Computed values

We ran optPBE-vdW on a germanium-for-nitrogen substitution in CuH6N2Br [C2/c] (1 in 12) (remark: doubtful: the moment doesn't fit the electron count, so bands are partly filled on this k-mesh) and found that its total magnetic moment per cell is 0.667 μB and its largest on-site spin moment is 0.138 μB.

When a neutral chlorine antisite on the gold site in AuCuRb2Cl6 [I4/mmm] (40-atom cell) is calculated with r²SCAN (remark: doubtful), the total magnetic moment per cell is 0.000 μB and the largest on-site spin moment is 0.365 μB.

When a neutral germanium antisite on the chlorine site (site 2 of 2) in PbLi2GeCl6 [R3] (40-atom cell) is calculated with r²SCAN, the total magnetic moment per cell is 1 μB and the largest on-site spin moment is 0.288 μB.

We ran GGA-PBEsol on K8BC7 [P1] (middle pair) and found that its total magnetic moment per cell is 2 μB, its largest on-site spin moment is 0.168 μB and its pair interaction energy (negative = attractive) is -0.007 eV.

We ran LAK on a neutral indium antisite on the tantalum site in TaInBaO5 [C2/c] (32-atom cell) and found that its total magnetic moment per cell is 2 μB and its largest on-site spin moment is 0.607 μB.

We ran r²SCAN+rVV10 on a titanium-for-vanadium substitution in VCa2O3 [C2/m] (1 in 8) and found that its total magnetic moment per cell is 1 μB and its largest on-site spin moment is 2.298 μB.

When Zr substituting for Ti in TiWNiCu [P4mm] (25% Zr) is calculated with GGA-PBEsol (remark: doubtful), the total magnetic moment per cell is 0.677 μB and the largest on-site spin moment is 0.236 μB.

We ran r²SCAN on a vanadium-for-niobium substitution in NbRb2Cl6 [Fm-3m] (1 in 4) and found that its total magnetic moment per cell is 4 μB.

We ran N12 on a neutral zinc-site vacancy in Ti2ZnMnO6 [R3] (40-atom cell) and found that its total magnetic moment per cell is 18 μB and its largest on-site spin moment is 4.232 μB.

We ran GGA-PBEsol on a neutral arsenic-site vacancy (site 3 of 4) in AlGa7P4As4 [R3m] (48-atom cell) (remark: doubtful: the moment doesn't fit the electron count, so bands are partly filled on this k-mesh) and found that its total magnetic moment per cell is 0.500 μB and its largest on-site spin moment is 0.049 μB.

When neutral interstitial copper in La3SO3 [R-3] (28-atom cell) is calculated with GGA-PBEsol (remark: doubtful: the moment doesn't fit the electron count, so bands are partly filled on this k-mesh), the total magnetic moment per cell is 0.875 μB and the largest on-site spin moment is 0.151 μB.

We ran r²SCAN+rVV10 on a zirconium-for-molybdenum substitution in epsilon-molybdenum(VI) oxide (1 in 8) and found that its total magnetic moment per cell is 2 μB and its largest on-site spin moment is 1.534 μB.

We ran DFT-LDA on an antimony-for-tellurium substitution in cubic antiperovskite Na3TeH (1 in 8) and found that its total magnetic moment per cell is 1 μB and its largest on-site spin moment is 0.767 μB.

When a lead-for-lithium substitution in MgCa2Li4Si2N6 [C2/m] (1 in 12) is calculated with r²SCAN+rVV10, the total magnetic moment per cell is 1 μB and the largest on-site spin moment is 0.082 μB.

When a neutral indium-site vacancy (site 2 of 2) in In2YKI6 [R3] (30-atom cell) is calculated with GGA-PBEsol (remark: doubtful: the moment doesn't fit the electron count, so bands are partly filled on this k-mesh), the total magnetic moment per cell is 0.778 μB and the largest on-site spin moment is 0.237 μB.

When a niobium-for-chromium substitution in ScAgH4Cr2O10 [P-1] (1 in 6) is calculated with r²SCAN, the total magnetic moment per cell is 1 μB and the largest on-site spin moment is 0.459 μB.